At the HISS level, a (010) slab of LuBiO$_{4}$ in P2/c (10.8 Å slab) (remark: doubtful: the cells may differ in a second way, such as a distortion that only some of them made, so their differences needn't come from the stated change) shows a computed direct band gap of 3.326 eV.
At the DFT (PBEsol) level, a (010) slab of MgPb$_{2}$SSe$_{2}$ in Imm2 (11.8 Å slab) shows a computed direct band gap of 1.056 eV.
At the hybrid DFT (HSE06) level, a (100) slab of YSc$_{4}$N$_{5}$ in I4/m (14.4 Å slab) shows a computed direct band gap of 1.655 eV.
According to GAM, a (110) slab of SrScCuTe$_{3}$ in Cmcm (12.1 Å slab) has a computed direct band gap of 0.865 eV.
According to DFT (PBEsol), Cs$_{3}$IrF$_{6}$ in C2/m has a computed direct band gap of 2.462 eV.
At the HISS level, a (11-20) slab of ordered Hg$_{0.5}$Zn$_{0.5}$Se$_{0.5}$Te$_{0.5}$ in P3m1 (6.4 Å slab) shows a computed direct band gap of 2.379 eV.
At the DFT (r2SCAN) level, the (10-10) surface of FrSnAs in P63mc (7.3 Å film) shows a computed direct band gap of 0.526 eV.
According to hybrid DFT (HSE06), a (11-20) slab of InAl$_{2}$BAs$_{4}$ in R3m (9.8 Å slab) has a computed direct band gap of 1.344 eV.
According to HSEsol, a slab model of the (110) surface of BaPdS$_{2}$ (approx. thickness 11 Å, Ca instead of the outermost Ba) has a computed direct band gap of 1.616 eV.
At the DFT (PBEsol) level, a (10-10) slab of NaGeP in P6$_{3}$mc (12.5 Å slab) (remark: doubtful: the gap is so narrow that the bands may be crossed or inverted) shows a computed direct band gap of 0.666 eV.
According to hybrid DFT (HSE06), a (100) slab of MgZn$_{2}$SSe$_{2}$ in Imm2 (9.9 Å slab) has a computed direct band gap of 3.173 eV.
At the OFR2 level, RbNa$_{2}$Bi in Pmmn (remark: doubtful: the gap is so narrow that the bands may be crossed or inverted) shows a computed direct band gap of 0.036 eV.
According to vdW-DF3-opt1, a (110) slab of InGeI$_{3}$ in Cmcm (8.3 Å slab) has a computed direct band gap of 1.980 eV.
At the HISS level, a (010) slab of ordered In$_{0.2}$Ga$_{0.4}$Al$_{0.4}$Sb in Cm (8.8 Å slab) shows a computed direct band gap of 1.612 eV.
At the hybrid DFT (HSE06) level, a slab model of the (010) surface of Tl$_{4}$InI$_{5}$ (film thickness ~10 Å) shows a computed direct band gap of 2.507 eV.
At the HSE06+D3 level, Sn2S3Te in C2/m shows a computed direct band gap of 1.310 eV.
At the HSEsol level, a (100) slab of NaCdPS$_{4}$ in I-4 (9.6 Å slab) shows a computed direct band gap of 3.584 eV.
At the DFT (r2SCAN) level, Sb$_{2}$S$_{2}$Te in R3m shows a computed direct band gap of 0.861 eV.
At the HLE16 level, CsKNaP in P-3m1 shows a computed direct band gap of 1.467 eV.
At the hybrid DFT (HSE06) level, a (010) slab of Na$_{3}$Sr$_{2}$CaSb$_{2}$Bi in Amm2 (20.9 Å slab) shows a computed direct band gap of 0.863 eV.
At the optB88-vdW level, Cs$_{2}$SiH$_{2}$F$_{4}$ in C2/m shows a computed direct band gap of 5.962 eV.
According to hybrid DFT (HSE06), a (100) slab of BaSrPtO$_{3}$ in C2/m (12.9 Å slab) has a computed direct band gap of 2.079 eV.
At the hybrid DFT (HSE06) level, the (110) surface of Rb2PtH6 in Fm-3m (11.9 Å film) shows a computed direct band gap of 5.048 eV.
According to HSE06@PBE, the (010) surface of TaNbO5 in P21/m (9.6 Å film) has a computed direct band gap of 4.109 eV.